Simulation summary

## monoclinic HfO2 [P21/c], interstitial H next to interstitial N, charge -1, spin 1/2, about C1 symmetry
DD-PBE0 on HSE06 geometries results
remark: this charge is never the stable one
net spin on all the H atoms: 0.02 electrons
net spin on all the Hf atoms: 0.02 electrons
net spin on all the N atoms: 0.55 electrons
net spin on all the O atoms: 0.41 electrons

## sinoite (Si2N2O), N vacancy neighboring a H interstitial, defect charge -1, electron spin 1/2, point symmetry ~C1
HSE06 results
remark: this charge is never the stable one
net spin on all the H atoms: 0.13 electrons
net spin on all the N atoms: 0.19 electrons
net spin on all the O atoms: 0.06 electrons
net spin on all the Si atoms: 0.62 electrons